Simulation summary

P42/mnm phase of SnO2 in which niobium substitutes for 3.12% of the tin atoms (8.6×10²⁰ dopants per cm³), periodically repeated neutral dopants, lattice constants fixed at the undoped r2SCAN values, no SOC
functional: TASK on r2SCAN geometries
remark: not checked against measurements; one dopant per cell can't show mixed charge states; dopant states pin the Fermi level, so the carrier count is an estimate
ratio of free-electron concentration to dopant concentration: 0.27

monoclinic HfO2(001) (aminated, bridging NH2: 3.8 nm⁻², bridging OH: 3.8 nm⁻²), reaction SiMe3(NMe2) → SiMe3* + NMe2* (SiMe3(NMe2) = (dimethylamino)trimethylsilane), 1.06 nm² periodic slab model
functional: optB88-vdW//r2SCAN+rVV10
remark: not checked against measurements; the slab has a lower form
reaction energy with the products still adsorbed, referenced to the separated reactants: 0.17 eV

a regular O atom near the interface of amorphous HfO2 on amorphous In2O3, 2.0 Å into the amorphous HfO2 from interface 1, total charge +1, reaction: O-H → H on another O, sought towards the channel's middle
functional: HISS + transition-state theory with a kT/h prefactor
remark: one path at one site in one model; an end point may not be fully relaxed; not checked against measurements
base-10 logarithm of the zero-point-corrected forward rate in s⁻¹ at 125 °C: 9.9
base-10 logarithm of the zero-point-corrected forward rate in s⁻¹ at 400 °C: 11.4
log10(k_reverse [s⁻¹]) at 125 °C, incl. ZPE: -5.2
log10(k_reverse [s⁻¹]) at 400 °C, incl. ZPE: 2.4

a free-standing (-111) film of 5 cation layers cut from monoclinic (P21/c) Hf0.5Zr0.5O2, Hf and Zr in alternate planes, with 5 H2O taken up on each face per 44 Å² cell
functional: r2SCAN on r2SCAN+rVV10 geometries
remark: not checked against measurements; some molecules are loosely bound and turn easily; sensitive to the arrangement of H
absolute difference in E_vac between the top and bottom surfaces: 0.09 eV

Rh(ads) on the CsCl-type RhAl(210) surface (Al termination), bulk-truncated surface, most stable termination
functional: r2SCAN
remark: not checked against measurements; a lower path may exist; uses lower magnetic states in which it wasn't relaxed
attempt frequency ν_0 (Vineyard) across [001]: 26 THz
absolute value of the imaginary vibrational frequency at the transition state, across [001]: 1.9 THz

c-Si, Pt interstitial (Pt_i)
functional: DD-RSH-CAM
nearest-neighbour distance d_NN of Pt (neighbour: Si), charge 0: 2.38 Å

amorphous Si3N4 with NH2 and NH surface densities of 4.3 and 4.3 nm⁻², respectively, Cl atom (bonded to Zr; one of 4 alike) of intact adsorbed ZrCl4, surface coverage 0.86 nm⁻²
functional: r2SCAN ΔSCF on r2SCAN+rVV10 geometries
remark: not checked against measurements; one small patch, and a learned potential made the glass; the surface is metastable, as it has a lower form
Cl 2p3/2 core-level shift (CLS) from the line of Cl bound to Zr in gas-phase ZrCl4: -3.70 eV
Cl 2p3/2 BE shift, initial-state part (reference: Cl bonded to Zr in gas-phase ZrCl4): -2.50 eV
screening contribution to the Cl 2p3/2 binding energy shift with respect to Cl bound to Zr in gaseous ZrCl4: -1.20 eV

the gas-phase dissociative electron attachment e⁻ + Rh(hfac)(C2H4) → Rh(C2H4) + hfac⁻, hfac: hexafluoroacetylacetonato
functional: PBE0-D3(BJ)//ωB97X-D3(BJ)
remark: not checked against measurements
thermochemical reaction threshold ΔE(0 K): -0.28 eV

reaction of [Co(H2O)6]²⁺ with C2H3N3 in water to give [Co(C2H3N3)(H2O)5]²⁺ and H2O, ligand, in any protonation state: 1,2,4-triazole
functional: LC-ωPBE-D3(BJ)/SMD//B3LYP-D4 with no outer waters
remark: the same calculation in ωB97M-V/SMD missed its lab check; the method's mean absolute error on like measurements is 8.8 log units
base-10 logarithm of the binding constant K at 25 °C: 3.2

hcp Co (P6_3/mmc), Mn substitutional (MnCo)
functional: RPBE
remark: this method missed its lab check
lowest eigenvalue of the elastic dipole tensor (positive for lattice expansion): -0.6 eV
intermediate eigenvalue of the elastic dipole tensor (positive for lattice expansion): 1.2 eV
P_1 (elastic dipole principal values ordered P_1 ≥ P_2 ≥ P_3, positive for dilatation of the crystal): 1.2 eV

F dopant at the O site of amorphous In-Ga-O with cation ratio In:Ga = 1:1, O site, d(In–O) = 2.05, 2.06, 2.09 Å in the defect-free cell
functional: HSE06
remark: a learned potential made the glass; not checked against measurements; one site in one model
reaction energy ΔE for V_O (charge 0) + ½F2 → filled site (charge +1) with E_F at the conduction band minimum (negative if favourable): -3.81 eV
reaction energy ΔE for V_O (charge +2) + ½F2 → filled site (charge +1) with E_F at the conduction band minimum (negative if favourable): -5.03 eV

Heusler Ni2ZrAl, r2SCAN lattice parameters and atomic positions
functional: r2SCAN + spin-orbit coupling + Boltzmann transport with a constant mean free path
remark: the same calculation in r2SCAN missed its lab check; the lattice has imaginary phonons at 295 K in one or more functionals
initial slope dρ_H/dB of the ordinary Hall resistivity at 295 K (negative if electron-like): 0.017 ×10⁻¹⁰ m³/C